{"formula": "orthorhombic Al1 As4 Ga4 P1", "sg": "No. 44", "case": "(100) face, 6.0-Å-thick slab", "xc": "PBEsol+D3", "remark": "doubtful: it includes the strain energy of another functional's geometry", "γ_surf [J/m2]": 1.0}
{"formula": "Hf2 S4 Se1 Te3 Zr2", "case": "two-dimensional crystal", "xc": "HSEsol", "remark": "doubtful: the k-points may have missed a band edge, or a crossing of bands", "EA [eV]": 5.0}
{"formula": "TaW2Si6", "sg": "Fmmm", "case": "neutral W vacancy, 27-atom cell, from the pure elements", "xc": "PET-MAD-S 1.6 (machine-learned potential)", "formation enthalpy [eV]": 3.9}
{"formula": "monoclinic Cd1 Mg8 O10 Zn1", "sg": "No. 12", "xc": "SCAN", "harmonic mean of the directional hole effective masses [m₀]": 1.998}
{"formula": "monoclinic Bi3 Sb1 Te6", "sg": "No. 6", "case": "two-dimensional crystal, 1-layer-thick film", "xc": "PBE+D3(BJ)", "ionisation energy [eV]": 5.2}
{"formula": "orthorhombic Sb2 Se3", "sg": "No. 62", "case": "two-dimensional crystal, 1-layer-thick film", "xc": "PBE+D3(BJ)", "remark": "doubtful", "harmonic mean of the directional hole effective masses [m₀]": 0.523}
{"formula": "SnGeSe4", "sg": "C2/m", "case": "sheet, 2 layers", "xc": "PBE+D3", "EA [eV]": 5.5}
{"formula": "InAlCTe", "sg": "R3m", "case": "(11-20) surface, 5.3 Å film", "xc": "DFT (PBEsol)", "γ_surf [J/m2]": 0.6}
{"formula": "hexagonal Cd1 S1", "sg": "No. 194", "case": "(11-20) face, 3.8-Å-thick slab", "xc": "DFT (PBE)", "mean nearest-neighbour (NN) spacing [angstrom]": 2.644, "slab thickness between the outermost nuclei [angstrom]": 2.478, "shortest interatomic distance d_min [angstrom]": 2.644}
{"formula": "trigonal Ga1 In1 Sb2", "sg": "No. 156", "case": "neutral In_{Ga} defect, 36 atoms/cell", "xc": "DFT (PBE)", "electronic density of states near the Fermi level (within about 0.4 eV) [states/eV per atom]": 0.031}
{"formula": "tetragonal Bi2 In5 P3", "sg": "No. 119", "xc": "r2SCAN meta-GGA", "unit-cell parameter a [angstrom]": 4.400, "unit cell dimension c [angstrom]": 31.37}
{"formula": "trigonal Ca1 H2 O2", "sg": "No. 164", "case": "P_{O} defect, on 1 of 12 sublattice sites", "xc": "r2SCAN+D3(BJ)", "unit-cell parameter a [angstrom]": 3.627, "unit cell dimension c [angstrom]": 5.203, "⟨d_NN⟩ at the dopant site [angstrom]": 1.401, "volume change per atom [%]": 12.98}